Computed values

PBE+D3(BJ) predicts that a free-standing 2D crystal of InGaS₂ (bilayer, 0° twist, S atop Ga) has a bilayer binding energy of 0.282 J/m2.

GFN1-xTB (tight binding) gives zinc-blende gallium monophosphide an empirical-model Hv of 5.935 GPa, a longitudinal wave velocity of the polycrystalline aggregate of 5.710 km/s, a polycrystalline shear wave velocity of 3.254 km/s and a θD from the mean sound velocity of 381.3 K. In experiments on it, the hardness is 940 kgf/mm² (zincblende), the longitudinal speed of sound is 6.3 km/s, the transverse speed of sound is 3.75 km/s and the Debye temperature is 446 K (300 K).

rev-vdW-DF2 predicts that a free-standing 2D crystal of PbCl₂ (plumbous chloride) has an ionization potential of 7.53 eV.

LDA gives a free-standing 2D crystal of CdCl₂ (cadmium dichloride) (bilayer, parallel stacking, Cl over Cl) a conduction band minimum below the vacuum level of 4.62 eV.